Computed values

Hf2GeSiO8 (space group I-4, no. 82) by WC (remark: doubtful: it includes the strain energy of another functional's geometry) => formation energy per atom -2.90 eV per atom
Nb3B2 (space group P4/mbm, no. 127) by HSE => formation energy per atom -0.79 eV per atom
ScCu2Ni2In (space group P-4m2, no. 115) by PET-OMat-S (machine-learned potential) => formation energy per atom -0.32 eV per atom
Sc4Pt3In (space group R-3m) by HSE => formation energy per atom -1.17 eV per atom
Ru2Ir2Co (space group R3m, no. 160) by MACE-MPA-0 (machine-learned potential) => formation energy per atom 0.08 eV per atom
La2NiCuGe2 (space group P-6m2, no. 187) by r²SCAN => formation energy per atom -0.76 eV per atom
ScRh4Ga3 (space group Pmmm) by r²SCAN => formation energy per atom -0.86 eV per atom
BeCdZnSe3 (space group Imm2, no. 44) by PBEsol+D3(BJ) => formation energy per atom -0.57 eV per atom